DFT results

With DFT-LDA, we obtain for CsKSb2SSe3 [P1] (remark: doubtful: it includes the strain energy of another functional's geometry) a mixing energy relative to K2Sb2SSe3 and Cs2Sb2SSe3 in the P1 structure of 22.62 meV atom⁻¹.